Simulation summary

With r2SCAN meta-GGA, we obtain for the 119Sn Mössbauer parameters of ZrNb2Sn (Cmcm) an isomer shift (IS) at the Sn site relative to CaSnO3 or SnO2 of 1.68 mm/s, a nuclear quadrupole splitting of Sn of 0.25 mm/s, an electric field gradient V_zz at Sn of -2.67 ×10²¹ V/m² and a Sn quadrupolar asymmetry parameter η_Q of 0.85. With r2SCAN meta-GGA, we obtain for the 119Sn Mössbauer parameters of A15 Mo3Sn (Pm-3n) an isomer shift (IS) at the Sn site relative to CaSnO3 or SnO2 of 1.26 mm/s and a nuclear quadrupole splitting of Sn of 0.00 mm/s. With r2SCAN meta-GGA, we obtain for the 119Sn Mössbauer parameters of Sm2SnS5 (Pbam) an isomer shift (IS) at the Sn site relative to CaSnO3 or SnO2 of 1.22 mm/s, a nuclear quadrupole splitting of Sn of -0.26 mm/s, an electric field gradient V_zz at Sn of 2.94 ×10²¹ V/m² and a Sn quadrupolar asymmetry parameter η_Q of 0.69. With r2SCAN meta-GGA, we obtain for the 119Sn Mössbauer parameters of Sr3Ga2SnSi (Imm2) an isomer shift (IS) at the Sn site relative to CaSnO3 or SnO2 of 1.85 mm/s, a nuclear quadrupole splitting of Sn of 0.67 mm/s, an electric field gradient V_zz at Sn of -7.90 ×10²¹ V/m² and a Sn quadrupolar asymmetry parameter η_Q of 0.43. With r2SCAN meta-GGA, we obtain for the 119Sn Mössbauer parameters of LaGaSnGe (Pmmm) an isomer shift (IS) at the Sn site relative to CaSnO3 or SnO2 of 2.34 mm/s, a nuclear quadrupole splitting of Sn of -1.42 mm/s, an electric field gradient V_zz at Sn of 16.0 ×10²¹ V/m² and a Sn quadrupolar asymmetry parameter η_Q of 0.66. With r2SCAN+rVV10, we obtain for the 119Sn Mössbauer spectrum of BiSnBS4 (P21) an isomer shift (IS) at the Sn site relative to CaSnO3 or SnO2 of 3.53 mm/s, a nuclear quadrupole splitting of Sn of 0.97 mm/s, an electric field gradient V_zz at Sn of -11.7 ×10²¹ V/m² and a Sn quadrupolar asymmetry parameter η_Q of 0.22. With r2SCAN meta-GGA, we obtain for the 119Sn Mössbauer parameters of ZrSnTe (I4/mmm) an isomer shift (IS) at the Sn site relative to CaSnO3 or SnO2 of 1.87 mm/s, a nuclear quadrupole splitting of Sn of 1.55 mm/s, an electric field gradient V_zz at Sn of -18.2 ×10²¹ V/m² and a Sn quadrupolar asymmetry parameter η_Q of 0.41. With r2SCAN meta-GGA, we obtain for the 119Sn Mössbauer parameters of YGaSn (I4_1md) an isomer shift (IS) at the Sn site relative to CaSnO3 or SnO2 of 1.73 mm/s, a nuclear quadrupole splitting of Sn of -0.71 mm/s, an electric field gradient V_zz at Sn of 7.71 ×10²¹ V/m² and a Sn quadrupolar asymmetry parameter η_Q of 0.86. Calculations on the 119Sn Mössbauer parameters of KNaSnF6 (P312) with r2SCAN meta-GGA yield an isomer shift (IS) at the Sn site relative to CaSnO3 or SnO2 of -0.26 mm/s, a nuclear quadrupole splitting of Sn of -0.19 mm/s, an electric field gradient V_zz at Sn of 2.33 ×10²¹ V/m² and a Sn quadrupolar asymmetry parameter η_Q of 0.00. Calculations on the 119Sn Mössbauer spectrum of Sc6SnAs2Te3 (C2/m) with r2SCAN meta-GGA yield an isomer shift (IS) at the Sn site relative to CaSnO3 or SnO2 of 1.92 mm/s, a nuclear quadrupole splitting of Sn of 0.19 mm/s, an electric field gradient V_zz at Sn of -2.25 ×10²¹ V/m² and a Sn quadrupolar asymmetry parameter η_Q of 0.24. Calculations on the 119Sn Mössbauer spectrum of AgSnTeSe4 (Imma) with r2SCAN+rVV10 yield an isomer shift (IS) at the Sn site relative to CaSnO3 or SnO2 of 2.36 mm/s, a nuclear quadrupole splitting of Sn of 0.19 mm/s, an electric field gradient V_zz at Sn of -2.10 ×10²¹ V/m² and a Sn quadrupolar asymmetry parameter η_Q of 0.72. With r2SCAN meta-GGA, we obtain for the 119Sn Mössbauer parameters of NbFeSn (F-43m) an isomer shift (IS) at the Sn site relative to CaSnO3 or SnO2 of 1.47 mm/s and a nuclear quadrupole splitting of Sn of 0.00 mm/s. With r2SCAN meta-GGA, we obtain for the 119Sn Mössbauer parameters of MgSnP2O7 (P-1) an isomer shift (IS) at the Sn site relative to CaSnO3 or SnO2 of 3.76 mm/s, a nuclear quadrupole splitting of Sn of 2.02 mm/s, an electric field gradient V_zz at Sn of -21.9 ×10²¹ V/m² and a Sn quadrupolar asymmetry parameter η_Q of 0.85. Calculations on the 119Sn Mössbauer parameters of KCr2SnO8 (P1) with r2SCAN meta-GGA yield an isomer shift (IS) at the Sn site relative to CaSnO3 or SnO2 of 0.18 mm/s, a nuclear quadrupole splitting of Sn of -0.23 mm/s, an electric field gradient V_zz at Sn of 2.61 ×10²¹ V/m² and a Sn quadrupolar asymmetry parameter η_Q of 0.69. Calculations on the 119Sn Mössbauer parameters of Ca3Zr2SnN6 (C2/m) with r2SCAN meta-GGA yield an isomer shift (IS) at the Sn site relative to CaSnO3 or SnO2 of 0.68 mm/s, a nuclear quadrupole splitting of Sn of 0.06 mm/s, an electric field gradient V_zz at Sn of -0.72 ×10²¹ V/m² and a Sn quadrupolar asymmetry parameter η_Q of 0.31. Calculations on the 119Sn Mössbauer parameters of La2AlSn (Amm2) with r2SCAN meta-GGA yield an isomer shift (IS) at the Sn site relative to CaSnO3 or SnO2 of 1.82 mm/s, a nuclear quadrupole splitting of Sn of 0.66 mm/s, an electric field gradient V_zz at Sn of -7.35 ×10²¹ V/m² and a Sn quadrupolar asymmetry parameter η_Q of 0.73.